Simulation summary

| Crystal | System | Method | Remark | Result |
|---|---|---|---|---|
| OH-terminated amorphous HfO2 (6.7 OH nm⁻²) | reaction O-H* + MoO2Cl2 → O-MoO2Cl* + HCl at a full inhibitor layer of aniline (bound by aniline + OH* → C6H6N* + H2O; 4.2 per nm²), less one molecule per cell,, 1.19 nm² supercell | HSE06-D3(BJ)//r2SCAN+rVV10 | not checked against measurements; one patch of a glass that a learned potential made | reaction energy from the separated reactants to the separated products -0.64 eV |
| low-cristobalite SiO2(101) with 4.9 single silanol groups per square nanometre | reaction O-H* + O-AlCl2* → (O)2AlCl* + HCl (later ligand exchange; following O-H* + AlCl3 → O-AlCl2* + HCl; the grafted Al is bonded to one O and one OH of the surface), 1.63 nm² surface cell | ωB97M-V//r2SCAN+rVV10 | not checked against measurements | energy of reaction to the separated products 1.43 eV; ΔEr at the best site identified, products at infinite separation 1.32 eV; ΔE(ads. products), pre-desorption reaction energy 1.22 eV; product desorption energy 0.21 eV |
| reaction of adsorbed Hf(NH2)I4 to give adsorbed Hf(HI)(NH)I3 on a slab of HfN(100) terminated by Hf/N | - | optB88-vdW//rev-vdW-DF2 | this method puts whole depositions too far uphill; the program warned about an electronic state | ΔE_rxn (species adsorbed separately) 1.41 eV |
| W(110), with half a layer of O in threefold hollows (2×1) | reaction aniline → C6H6N* + H* (by C-H scission, with the H going to the surface's O), 1.13 nm² cell | optB88-vdW//r2SCAN+rVV10 | not checked against measurements | reaction energy from the separated reactants to the adsorbed products -0.27 eV |
| decomposition of surface-bound MoOF3 to surface-bound MoOF2 and fluorine adatom on Mo(111) | - | r2SCAN+rVV10//rev-vdW-DF2 | this method puts whole depositions too far uphill | ΔE_rxn (species adsorbed separately) -0.43 eV |
| breakdown of CCHC(O)CHC already adsorbed on ruthenium (0001) into CCHCO* and CHC* | - | rev-vdW-DF2 | not checked against measurements | ΔE_rxn (species adsorbed separately) 0.15 eV |
| non-crystalline Si3N4 with 4.3 surface NH2 and 4.3 surface NH per square nanometer | reaction N-[C2H6ClSi]* + HfCl4 → N-HfCl3* + [C2H6ClSi]Cl at a full inhibitor layer of dichlorodimethylsilane (bound by SiMe2Cl2 + H* → SiC2H6Cl* + HCl; 2.6 per nm²), less one molecule per cell,, 1.16 nm² supercell | optB88-vdW//r2SCAN+rVV10 | not checked against measurements; its edge-sharing tetrahedra may be unusually reactive; one patch of a glass that a learned potential made; the slab has a lower form | reaction energy from the separated reactants to the separated products 0.59 eV |
| otherwise adsorbate-free GaN(10-10) surface | reaction C2H5* → H* + C2H4(g) (β-hydride elimination; the group's β H atom goes to a surface Ga atom that is two bonds from its site) at two bonded surface atoms (Ga-C2H5 and N-H), 1.32 nm² surface cell | HSE06-D3(BJ)//r2SCAN+rVV10 | not checked against measurements | energy of reaction to the separated products 2.39 eV; ΔE(ads. products), pre-desorption reaction energy 1.45 eV; product desorption energy 0.95 eV |
| decomposition of adsorbed CHNH2 to adsorbed NH2 and adsorbed CH on Al/Ni-terminated NiAl(110) | - | r2SCAN+rVV10//rev-vdW-DF2 | not checked against measurements | ΔE_rxn (species adsorbed separately) -0.47 eV |
| the reaction SiCl* → Cl* + Si* on Ni/Si-terminated NiSi(010) (axes b < a < c) | - | rev-vdW-DF2 | not checked against measurements | ΔE_rxn (species adsorbed separately) 0.02 eV |
| pristine Cu(111) | reaction BuPO3H2 → C4H10O3P* + H* (by C-H scission; BuPO3H2 = butylphosphonic acid), 1.48 nm² supercell | RPBE//r2SCAN+rVV10 | not checked against measurements | reaction energy before product desorption, relative to the separated reactants, with the surface annealed 1.43 eV |
| reaction Ta((CH3)3CN)* → Ta(CH3C(CH2)(CH3)N)* + H* on Si-terminated TaSi2(10-12) | - | rev-vdW-DF2 | this method puts whole depositions too far uphill | ΔE_rxn (species adsorbed separately) -0.03 eV |
| Cl atom transfer from adsorbed SiCl2OH to the Si-terminated (112) surface of tetragonal WSi2, leaving SiClOH* | - | optB88-vdW//rev-vdW-DF2 | not checked against measurements | ΔE_rxn (species adsorbed separately) -0.31 eV |
| step in which adsorbed CHCHCHCCCHO and adsorbed O react to give adsorbed CCHCHCCCHO and adsorbed OH on Ir(211) | - | RPBE//rev-vdW-DF2 | not checked against measurements | ΔE_rxn (species adsorbed separately) 0.35 eV |
| OH-terminated amorphous Al2O3 (7.2 OH nm⁻²) | reaction PH2(tBu) → PH(tBu)* + H* (PH2(tBu) = (tert-butyl)phosphine), 1.11 nm² supercell | optB88-vdW//r2SCAN+rVV10 | not checked against measurements; one patch of a glass that a learned potential made; the slab has a lower form | reaction energy from the separated reactants to the adsorbed products 1.04 eV |
| cleavage of the Al–N(CH3)2 bond in adsorbed Al(N(CH3)2)Cl2, yielding AlCl2* + N(CH3)2*, on Al/Ir-terminated IrAl(110) | - | optB88-vdW//rev-vdW-DF2 | this method puts whole depositions too far uphill | ΔE_rxn (species adsorbed separately) 0.47 eV |
| bare NiO(100) | etch step F2(g) → 2 F (each on 1 Ni) (F2 breaking its F-F bond), 1.38 nm² cell | r2SCAN+rVV10 | not checked against measurements; no Hubbard U | energy change from the separated reactants to the product -4.03 eV |
| CH3CH(CH3)NCCH3(ads) → CH3C(CH3)NCCH3(ads) + H(ads) on Al-terminated θ-phase CuAl2(001) | - | optB88-vdW//rev-vdW-DF2 | not checked against measurements | ΔE_rxn (species adsorbed separately) 0.38 eV |
| hydroxylated monoclinic ZrO2(-111) with 4.5 bridging OH nm⁻² | reaction O-H* + MoCl5 → O-MoCl4* + HCl at a full inhibitor layer of (dimethylamino)trimethylsilane (bound by SiMe3(NMe2) + H* → SiC3H9* + C2H7N; 3.0 per nm²), less one molecule per cell,, 1.33 nm² supercell | optB88-vdW//r2SCAN+rVV10 | not checked against measurements | reaction energy from the separated reactants to the adsorbed products -1.95 eV; reaction energy from the separated reactants to the separated products -2.09 eV |
| Cl atom transfer from adsorbed SiClCH3 to the Si-terminated (112) surface of tetragonal MoSi2, leaving SiCH3* | - | optB88-vdW//rev-vdW-DF2 | not checked against measurements; the surface itself rearranges | ΔE_rxn (species adsorbed separately) -0.21 eV |
| the reaction MoNI* → MoN* + I* on Mo/N-terminated β-Mo2N(001) | - | r2SCAN+rVV10//rev-vdW-DF2 | this method puts whole depositions too far uphill | ΔE_rxn (species adsorbed separately) 0.21 eV |
| clean Si(001)-2×1, calculated in a cell of four dimers | reaction Si2H6(g) → SiH3* + SiH3* (dissociative adsorption; the two halves go to facing atoms of two dimer rows) at whichever two nearby dimer atoms give the lowest path (bare Si and bare Si), 1.18 nm² cell | HSE06-D3(BJ)//r2SCAN+rVV10 | not checked against measurements; a state with two lone dangling bonds may have a lower, spin-polarized form; its electronic state is in doubt | energy change on going from the separated reactants to the product -2.38 eV |
| amorphous phase of LaAlO3 | reaction La-O + H2O → La-OH + H-O of one molecule with one La-O bond, lowest of all such bonds tested | rev-vdW-DF2 on r2SCAN+rVV10 geometries | the same calculation in r2SCAN+rVV10 missed its lab check on reaction energies; a learned potential made the glass; the search is unsure in glasses with a metal; the attacked bond doesn't fully break | ΔE_rxn (vs. free molecule + empty glass, negative = favourable) -1.50 eV |
| breakdown of Rh(CH3)(CO)2 already adsorbed on rhodium (111) into Rh(CO)2* and CH3* | - | optB88-vdW//rev-vdW-DF2 | this method puts whole depositions too far uphill | ΔE_rxn (species adsorbed separately) 0.00 eV |